Computed values

SnGeSi (P3m1), neutral Ge vacancy (next to 1 Ge and 3 Sn), 36-atom cell, from the pure elements; PBE+D3(BJ) (remark: doubtful: it includes the strain energy of another functional's geometry); formation energy: 1.1 eV
CSi₂ (C222₁), (010) facet, 3.7 Å film; PET-OMAD-S (machine-learned potential); surface energy: 1.0 J/m²
brookite TiO2 (Pbca), (010) surface, 9.3 Å film; DFT (PBEsol); electron affinity: 5.1 eV [lab value: TiO2 (phase not stated): electron affinity = 4.1 eV (from conduction band minimum versus vacuum)]
SbSn (I4̄m2), (100) facet, 12.1 Å film; DFT (PBE); mean distance to the nearest neighbour: 3.039 Å; distance between the film's outermost nuclei: 9.336 Å; shortest distance between two atoms: 2.973 Å